Calculated properties

B2GP-PLYP-D3(BJ)//ωB97X-D3(BJ) run on the gas-phase dissociation NiCp(OH) → Ni(OH) + Cp (remark: not checked against measurements; spin-contaminated; an electronic state is unsure) finished: bond cleavage energy at 0 K = 3.83 eV